Relaxed structures from a DFT study of Sc on Ga's site at the perfect basal screw dislocation in GaN (P63mc)

They can include metastable forms and reference structures, such as a clean host or a free molecule. Learned potentials proposed many of the starting structures, and made any amorphous part.

The defect in the dipole's cell (Ga287N288Sc, charge +2), relaxed in r2SCAN:
576
Lattice="16.6421 -15.5336 1.5917 16.5744 15.5336 -1.592 0 0 12.7345" pbc="T T T"
N 23.269 7.444 -0.68
Ga 10.364 8.088 -0.631
N 12.205 7.451 -0.48
Ga 21.432 8.093 -0.515
N 21.436 10.045 -0.493
Ga 12.214 10.661 -0.488
N 21.429 4.873 -0.41
Ga 12.219 5.501 -0.422
N 17.739 7.457 -0.41
Ga 15.9 8.09 -0.402
N 15.901 10.04 -0.403
Ga 17.741 10.679 -0.396
Ga 21.401 2.923 -0.259
N 15.905 4.863 -0.319
Ga 17.741 5.508 -0.329
N 17.737 12.63 -0.318
Ga 15.9 13.265 -0.293
N 12.204 2.262 -0.188
Ga 15.894 2.915 -0.152
N 17.725 2.273 -0.146
N 15.921 -0.318 0.129
Ga 17.748 0.326 0.095
N 21.404 -0.329 0.158
Ga 12.238 0.317 0.18
Ga 23.214 0.321 0.222
N 3.864 2.276 0.213
Ga 29.742 2.908 0.225
N 17.765 -2.905 0.311
Ga 15.927 -2.27 0.295
N 12.245 -2.915 0.392
Ga 21.446 -2.278 0.39
N 10.428 -0.321 0.379
N 25.995 2.216 0.426
Ga 10.412 -2.269 0.539
Ga 23.301 -4.865 0.633
N 23.278 -2.919 0.581
Ga 7.606 2.905 0.556
N 7.614 4.854 0.609
Ga 26.046 5.493 0.649
N 10.404 -5.497 0.662
N 27.009 -5.491 0.938
Ga 6.7 -4.848 0.943
N 9.431 7.444 0.945
Ga 24.201 8.089 0.891
N 6.691 -2.891 0.969
Ga 27.026 -2.291 1.04
Ga 24.203 2.898 1.033
N 24.217 4.849 0.988
Ga 9.442 5.492 0.96
N 20.502 7.461 1.091
Ga 13.137 8.084 1.12
N 13.141 10.031 1.109
Ga 20.505 10.68 1.115
N 28.86 -2.929 1.21
Ga 4.854 -2.271 1.179
N 27.05 -0.373 1.174
N 9.393 2.247 1.24
N 13.147 4.86 1.193
Ga 20.501 5.513 1.183
N 14.976 7.451 1.189
Ga 18.662 8.095 1.175
N 18.665 10.045 1.187
Ga 14.979 10.674 1.192
Ga 6.644 0.351 1.321
N 18.665 4.87 1.269
Ga 14.983 5.502 1.26
N 14.98 12.624 1.283
Ga 18.661 13.267 1.282
N 4.84 -0.318 1.396
Ga 28.839 0.305 1.426
N 20.472 2.273 1.377
Ga 13.137 2.914 1.394
Ga 18.647 2.921 1.425
N 32.542 -0.318 1.467
Ga 1.153 0.328 1.488
N 14.969 2.27 1.455
N 15.001 -13.264 1.742
N 18.667 -0.319 1.714
Ga 14.998 0.321 1.706
Ga 20.485 0.334 1.71
Ga 18.681 -12.611 1.761
N 13.173 -0.321 1.786
N 28.804 2.257 1.81
Ga 4.795 2.928 1.843
N 18.699 -10.662 1.919
Ga 15.015 -10.031 1.934
N 15.007 -2.908 1.904
Ga 18.685 -2.27 1.895
N 24.153 -0.342 1.895
N 13.179 -10.678 2.009
Ga 20.535 -10.022 2.001
N 15.008 -8.08 2.001
Ga 18.694 -7.44 2.009
N 18.695 -5.489 1.996
Ga 15.009 -4.859 1.997
N 20.523 -2.906 1.989
Ga 13.17 -2.273 1.957
Ga 9.441 0.317 1.964
N 6.593 2.245 2.025
Ga 26.988 2.932 2.006
N 20.534 -8.074 2.092
Ga 13.168 -7.447 2.072
N 13.171 -5.497 2.082
Ga 20.535 -4.859 2.061
N 9.464 -8.089 2.249
N 9.463 -2.902 2.171
Ga 24.201 -2.27 2.179
N 26.995 4.866 2.205
Ga 6.663 5.492 2.19
Ga 24.236 -7.445 2.294
N 24.241 -5.488 2.255
Ga 9.471 -4.856 2.267
N 7.634 -5.489 2.513
Ga 26.074 -4.839 2.516
N 23.27 7.448 2.503
Ga 10.365 8.089 2.549
N 26.054 -2.87 2.611
Ga 7.639 -2.256 2.551
N 10.388 4.851 2.591
Ga 23.272 5.496 2.59
N 12.205 7.451 2.704
Ga 21.432 8.094 2.669
N 21.436 10.046 2.691
Ga 12.216 10.665 2.694
N 3.924 -2.901 2.77
Ga 29.786 -2.273 2.827
N 7.687 -0.309 2.762
N 23.213 2.259 2.759
Ga 10.378 2.909 2.828
N 21.43 4.878 2.774
Ga 12.219 5.501 2.762
N 17.739 7.457 2.774
Ga 15.9 8.091 2.782
N 15.902 10.04 2.781
Ga 17.741 10.68 2.788
Sc 25.965 0.307 2.871
Ga 21.402 2.932 2.929
N 15.906 4.864 2.865
Ga 17.742 5.509 2.855
N 17.739 12.631 2.866
Ga 15.901 13.266 2.891
N 29.792 -0.322 3.004
Ga 3.903 0.34 3.036
N 12.204 2.262 2.996
N 17.726 2.274 3.04
Ga 15.895 2.916 3.032
N 2.081 -0.315 3.054
Ga 31.615 0.322 3.075
N 17.76 -13.259 3.331
Ga 15.928 -12.617 3.346
N 15.923 -0.317 3.315
Ga 17.751 0.328 3.286
N 21.401 -0.324 3.359
Ga 12.238 0.317 3.364
Ga 23.176 0.36 3.367
N 3.864 2.276 3.396
Ga 29.748 2.915 3.407
N 15.939 -10.668 3.512
Ga 17.775 -10.025 3.516
N 17.766 -2.903 3.498
Ga 15.928 -2.269 3.48
N 21.465 -10.656 3.594
Ga 12.255 -10.027 3.622
N 17.772 -8.075 3.595
Ga 15.931 -7.442 3.591
N 15.933 -5.491 3.59
Ga 17.771 -4.855 3.579
N 12.245 -2.915 3.576
Ga 21.447 -2.276 3.582
N 10.428 -0.321 3.563
N 26.022 2.323 3.636
N 12.241 -8.079 3.673
Ga 21.464 -7.442 3.697
N 21.466 -5.49 3.67
Ga 12.243 -4.865 3.68
Ga 10.412 -2.269 3.722
Ga 7.605 2.905 3.739
Ga 10.398 -7.448 3.827
N 10.404 -5.495 3.846
Ga 23.303 -4.849 3.825
N 23.286 -2.893 3.786
N 7.614 4.854 3.791
Ga 26.05 5.496 3.841
N 23.303 -8.088 3.864
N 27.013 -5.49 4.114
Ga 6.7 -4.847 4.127
Ga 9.442 5.493 4.143
N 9.432 7.446 4.127
Ga 24.202 8.089 4.076
N 6.691 -2.89 4.152
Ga 24.222 2.923 4.242
N 24.215 4.871 4.176
Ga 27.047 -2.265 4.265
N 20.503 7.462 4.275
Ga 13.137 8.086 4.304
N 13.141 10.034 4.293
Ga 20.505 10.68 4.299
N 28.869 -2.924 4.394
Ga 4.854 -2.271 4.362
N 9.393 2.247 4.423
N 13.147 4.859 4.377
Ga 14.983 5.503 4.443
Ga 20.503 5.515 4.369
N 14.976 7.452 4.373
Ga 18.663 8.095 4.359
N 18.665 10.045 4.37
Ga 14.98 10.674 4.375
N 27.126 -0.337 4.501
Ga 6.644 0.351 4.505
N 18.666 4.872 4.453
N 14.983 12.623 4.468
Ga 18.661 13.267 4.466
N 4.839 -0.318 4.579
Ga 28.896 0.324 4.638
N 14.969 2.27 4.639
N 20.475 2.277 4.561
Ga 13.137 2.913 4.577
Ga 18.649 2.923 4.61
N 32.543 -0.316 4.651
Ga 1.154 0.329 4.671
N 15.005 -13.262 4.924
Ga 18.682 -12.61 4.943
N 18.678 -0.315 4.903
Ga 14.998 0.322 4.89
Ga 20.498 0.342 4.915
N 13.173 -0.321 4.97
N 28.826 2.273 4.998
Ga 4.794 2.927 5.026
N 18.699 -10.66 5.102
Ga 15.017 -10.028 5.117
N 15.007 -2.907 5.088
Ga 13.17 -2.273 5.141
Ga 18.688 -2.267 5.082
N 24.348 -0.295 5.098
Ga 9.44 0.318 5.147
N 13.18 -10.67 5.191
Ga 20.536 -10.02 5.184
N 15.009 -8.078 5.184
Ga 18.695 -7.439 5.193
N 18.697 -5.488 5.18
Ga 15.009 -4.858 5.18
Ga 20.536 -4.855 5.247
N 20.525 -2.901 5.178
N 6.593 2.245 5.208
Ga 27.003 2.948 5.189
N 20.535 -8.071 5.275
Ga 13.17 -7.442 5.256
N 13.172 -5.493 5.266
N 9.466 -8.084 5.434
N 24.243 -5.491 5.437
N 9.463 -2.902 5.355
Ga 24.258 -2.251 5.373
N 27.003 4.882 5.402
Ga 6.663 5.491 5.373
Ga 24.235 -7.446 5.476
Ga 9.471 -4.855 5.451
N 7.634 -5.489 5.697
Ga 26.08 -4.856 5.697
Ga 7.638 -2.256 5.734
N 23.27 7.452 5.69
Ga 10.366 8.084 5.733
N 26.072 -2.906 5.794
N 10.388 4.851 5.774
Ga 23.273 5.5 5.778
N 7.687 -0.309 5.946
N 23.216 2.251 5.932
Ga 12.219 5.5 5.945
N 12.207 7.449 5.888
Ga 21.432 8.095 5.854
N 21.436 10.047 5.875
Ga 12.213 10.668 5.878
N 3.924 -2.9 5.954
Ga 29.791 -2.27 6.015
Ga 26.105 0.334 6.034
Ga 10.378 2.909 6.011
N 15.906 4.864 6.048
N 21.433 4.877 5.96
Ga 17.742 5.509 6.039
N 17.739 7.457 5.958
Ga 15.9 8.091 5.965
N 15.902 10.04 5.966
Ga 17.741 10.679 5.971
Ga 21.411 2.928 6.114
N 17.739 12.63 6.05
Ga 15.902 13.265 6.077
N 2.081 -0.315 6.239
N 29.82 -0.323 6.21
Ga 3.904 0.339 6.22
N 12.204 2.262 6.179
N 17.726 2.274 6.222
Ga 15.895 2.916 6.215
Ga 31.633 0.325 6.27
N 17.762 -13.258 6.514
Ga 15.931 -12.616 6.529
N 15.925 -0.317 6.499
N 21.468 -0.316 6.533
Ga 12.237 0.317 6.547
Ga 17.754 0.328 6.47
Ga 23.281 0.352 6.565
N 3.864 2.276 6.579
Ga 29.758 2.919 6.593
N 15.94 -10.666 6.695
Ga 17.776 -10.024 6.699
N 17.766 -2.902 6.682
Ga 15.928 -2.268 6.664
N 10.427 -0.321 6.746
N 21.465 -10.656 6.776
Ga 12.261 -10.021 6.809
N 17.773 -8.074 6.779
Ga 15.933 -7.441 6.775
N 15.934 -5.49 6.774
Ga 17.772 -4.854 6.763
N 12.244 -2.914 6.759
Ga 21.467 -2.269 6.762
N 26.014 2.251 6.764
N 12.244 -8.073 6.857
Ga 21.466 -7.441 6.88
N 21.472 -5.487 6.853
Ga 12.243 -4.864 6.864
Ga 10.411 -2.269 6.906
Ga 7.605 2.904 6.923
N 23.304 -8.089 7.047
Ga 10.4 -7.447 7.011
N 10.404 -5.494 7.03
Ga 23.31 -4.843 7.005
N 23.305 -2.883 6.96
N 7.614 4.853 6.975
Ga 26.052 5.502 7.025
N 27.015 -5.498 7.3
Ga 6.7 -4.846 7.311
N 6.691 -2.89 7.336
Ga 9.442 5.491 7.327
N 9.431 7.443 7.311
Ga 24.201 8.092 7.261
Ga 27.027 -2.267 7.428
Ga 24.219 2.904 7.414
N 24.223 4.855 7.358
Ga 4.854 -2.271 7.546
N 20.502 7.461 7.459
Ga 13.136 8.086 7.487
Ga 18.663 8.095 7.543
N 13.139 10.035 7.475
Ga 20.506 10.68 7.483
N 28.858 -2.917 7.575
N 27.057 -0.324 7.619
N 9.393 2.247 7.606
N 13.147 4.859 7.56
N 18.666 4.87 7.636
Ga 14.983 5.503 7.627
Ga 20.503 5.514 7.552
N 14.975 7.452 7.556
N 18.665 10.045 7.555
Ga 14.978 10.674 7.559
Ga 6.644 0.35 7.689
N 20.476 2.273 7.739
N 14.978 12.624 7.651
Ga 18.662 13.267 7.65
N 4.839 -0.318 7.763
N 32.55 -0.319 7.843
Ga 28.866 0.318 7.805
N 14.968 2.27 7.821
Ga 13.137 2.913 7.761
Ga 18.651 2.921 7.791
Ga 1.158 0.329 7.859
N 15.015 -13.26 8.111
Ga 18.682 -12.611 8.128
N 18.693 -0.315 8.079
Ga 14.997 0.322 8.072
Ga 20.522 0.337 8.083
N 13.172 -0.321 8.153
N 28.82 2.264 8.174
Ga 4.794 2.927 8.21
N 18.699 -10.661 8.285
Ga 15.021 -10.028 8.303
N 15.006 -2.908 8.271
Ga 13.169 -2.273 8.325
Ga 18.694 -2.267 8.262
N 24.305 -0.309 8.339
Ga 9.44 0.317 8.331
N 13.186 -10.669 8.377
Ga 20.536 -10.021 8.366
N 15.011 -8.078 8.368
Ga 13.17 -7.444 8.442
Ga 18.696 -7.439 8.376
N 18.699 -5.488 8.362
Ga 15.009 -4.859 8.364
Ga 20.539 -4.855 8.428
N 20.532 -2.901 8.354
N 6.593 2.245 8.392
Ga 26.993 2.91 8.357
N 20.536 -8.072 8.457
N 13.171 -5.494 8.451
N 9.463 -2.902 8.539
N 9.465 -8.082 8.62
N 24.243 -5.492 8.619
Ga 9.472 -4.855 8.635
Ga 24.251 -2.255 8.568
N 26.997 4.851 8.575
Ga 6.663 5.489 8.556
Ga 24.235 -7.448 8.659
N 7.634 -5.487 8.882
Ga 26.08 -4.858 8.878
Ga 7.639 -2.256 8.918
N 23.27 7.445 8.872
Ga 10.366 8.081 8.916
N 26.07 -2.907 8.971
N 10.388 4.85 8.958
Ga 23.273 5.492 8.958
Ga 21.432 8.093 9.037
N 3.924 -2.901 9.138
N 7.687 -0.309 9.13
N 23.204 2.244 9.115
N 21.431 4.875 9.142
Ga 12.22 5.5 9.129
N 12.207 7.449 9.07
N 17.739 7.457 9.141
Ga 15.899 8.091 9.149
N 15.901 10.04 9.149
N 21.437 10.046 9.058
Ga 12.211 10.666 9.062
Ga 29.783 -2.274 9.197
Ga 26.054 0.315 9.196
Ga 10.378 2.908 9.195
N 15.905 4.864 9.232
Ga 17.742 5.508 9.222
Ga 17.74 10.679 9.155
N 17.737 12.63 9.233
Ga 21.404 2.925 9.295
Ga 15.899 13.265 9.259
N 2.084 -0.316 9.425
N 29.794 -0.325 9.381
Ga 3.905 0.339 9.405
Ga 31.616 0.322 9.449
N 12.204 2.262 9.363
N 17.725 2.273 9.403
Ga 15.894 2.915 9.398
Ga 17.755 0.326 9.645
N 17.764 -13.258 9.7
Ga 15.933 -12.616 9.717
N 15.925 -0.318 9.678
N 21.446 -0.322 9.724
Ga 12.237 0.317 9.731
Ga 15.929 -2.269 9.845
Ga 23.253 0.346 9.781
N 3.865 2.275 9.764
Ga 29.747 2.911 9.776
N 15.941 -10.667 9.882
Ga 17.777 -10.024 9.884
Ga 17.772 -4.855 9.945
N 12.244 -2.915 9.943
N 17.766 -2.904 9.86
Ga 21.46 -2.274 9.947
N 10.427 -0.321 9.93
N 26 2.24 9.943
N 21.464 -10.657 9.96
Ga 12.255 -10.032 9.991
N 12.241 -8.082 10.041
N 17.773 -8.075 9.962
Ga 15.933 -7.442 9.959
N 15.934 -5.492 9.957
N 21.469 -5.492 10.036
Ga 12.243 -4.865 10.049
Ga 21.465 -7.445 10.063
N 23.296 -2.897 10.146
Ga 10.412 -2.269 10.09
Ga 7.605 2.905 10.107
N 23.303 -8.092 10.229
Ga 10.399 -7.448 10.197
N 10.404 -5.495 10.215
Ga 23.307 -4.852 10.189
N 7.614 4.854 10.159
Ga 26.05 5.486 10.204
Ga 24.202 8.086 10.443
N 27.013 -5.501 10.482
Ga 6.7 -4.847 10.495
N 6.692 -2.891 10.521
N 24.219 4.85 10.541
Ga 9.443 5.491 10.511
N 9.433 7.443 10.496
Ga 27.021 -2.276 10.606
Ga 24.208 2.9 10.592
N 20.501 7.46 10.642
Ga 4.855 -2.271 10.73
N 13.147 4.859 10.744
Ga 20.501 5.512 10.734
N 14.975 7.452 10.74
Ga 13.136 8.084 10.67
Ga 18.662 8.095 10.726
N 13.139 10.032 10.658
N 18.665 10.045 10.738
Ga 14.977 10.673 10.742
Ga 20.505 10.679 10.666
N 28.854 -2.92 10.76
N 27.039 -0.331 10.767
N 9.393 2.247 10.79
N 18.664 4.87 10.819
Ga 14.983 5.502 10.811
N 14.977 12.623 10.834
Ga 18.661 13.267 10.833
N 4.84 -0.318 10.948
Ga 6.644 0.351 10.873
N 20.468 2.272 10.922
Ga 13.137 2.913 10.944
N 32.543 -0.319 11.022
Ga 1.153 0.328 11.041
Ga 28.849 0.31 10.984
N 14.969 2.27 11.005
Ga 18.646 2.921 10.974
N 15.005 -13.263 11.294
Ga 18.683 -12.611 11.313
N 13.173 -0.321 11.336
N 18.672 -0.318 11.26
Ga 14.998 0.321 11.254
Ga 20.495 0.334 11.262
Ga 18.687 -2.269 11.444
N 28.808 2.256 11.358
Ga 4.795 2.927 11.395
N 18.699 -10.662 11.47
Ga 15.016 -10.031 11.486
N 18.695 -5.491 11.546
Ga 15.009 -4.86 11.547
N 15.007 -2.908 11.453
N 20.522 -2.909 11.534
Ga 13.17 -2.273 11.508
N 24.289 -0.321 11.525
Ga 9.441 0.318 11.515
Ga 26.979 2.891 11.546
N 13.18 -10.676 11.561
Ga 20.535 -10.022 11.551
N 15.009 -8.08 11.552
N 20.535 -8.075 11.641
Ga 13.168 -7.449 11.626
Ga 18.694 -7.441 11.56
N 13.171 -5.498 11.635
Ga 20.535 -4.861 11.61
N 6.593 2.245 11.576
N 9.463 -2.902 11.722
Ga 24.241 -2.268 11.749
Ga 6.663 5.49 11.742
N 9.466 -8.094 11.802
Ga 24.235 -7.455 11.842
N 24.241 -5.502 11.801
Ga 9.471 -4.856 11.818
N 26.99 4.837 11.76
N 7.635 -5.491 12.064
Ga 26.076 -4.865 12.06
N 26.061 -2.918 12.148
Ga 7.639 -2.255 12.102
N 10.388 4.85 12.143
Ga 23.27 5.491 12.141
N 3.924 -2.901 12.321
N 7.688 -0.309 12.314
N 23.197 2.234 12.297
Ga 29.781 -2.275 12.38
Ga 26.044 0.283 12.368
Ga 10.379 2.909 12.38
N 2.081 -0.316 12.606
N 29.792 -0.326 12.557
Ga 3.903 0.339 12.587
Ga 31.613 0.321 12.629
N 17.76 -13.259 12.883
Ga 15.928 -12.618 12.899
N 15.939 -10.669 13.064
N 21.465 -10.657 13.145
Ga 17.775 -10.025 13.068
N 17.772 -8.076 13.146
Ga 15.931 -7.443 13.143
N 15.932 -5.492 13.141
Ga 17.771 -4.856 13.129
Ga 12.249 -10.039 13.175
N 12.238 -8.087 13.225
Ga 21.462 -7.448 13.247
N 21.462 -5.497 13.22
Ga 12.243 -4.865 13.231
N 23.303 -8.09 13.416
Ga 10.398 -7.45 13.378
